At the r²SCAN on r²SCAN+rVV10 geometries level, Pmn21-HfO2 (polar orthorhombic) as a freestanding (011) slab 5 cation layers thick (indexed on a 3.4 × 5.1 × 3.8 Å cell, with 1 × (F⁻ added on the positive face and O replaced by F on the negative face) per 43 Å² cell) (remark: not checked against measurements; includes the effect of the field from its faces' net charge; it may have no barrier to the lower form; only metastable) shows an excess energy normalised to surface area, averaged over both sides, taking the crystal and free HF and H2O at 0 K as zero of 0.830 J m-2 and an energy with respect to the bulk monoclinic (P21/c) phase and isolated HF and H2O molecules at 0 K of 350.2 meV per cation.
At the r²SCAN+rVV10//rev-vdW-DF2 level, CH3NCH2 adsorbed on Si-terminated hexagonal MoSi2(10-11) (remark: the same calculation in rev-vdW-DF2 missed its lab check on binding energies) shows a Gibbs free energy change on adsorption (harmonic) at 200 °C and 10 Pa of -0.80 eV, a Gibbs free energy change on adsorption (harmonic) at 300 °C and 10 Pa of -0.51 eV and a Gibbs free energy change on adsorption (harmonic) at 400 °C and 10 Pa of -0.23 eV.